First-principles data

formula & space group & functional & formation energy [eV per atom] & experiment \\
\hline
TiH2 & P42/mnm & rev-vdW-DF2 & -0.30 & TiH2 (phase not stated): formation enthalpy = -144.3 kJ/mol, or -0.4985 eV/atom (298 K) \\
MgHgO2 & P-4m2, #115 & MACE-MPA-0 (machine-learned potential) & -1.52 & - \\